1. LuTi₂Ir₂ [I4/mmm]: GAM density of states within about 0.2 eV of the Fermi energy 0.917 states/eV per atom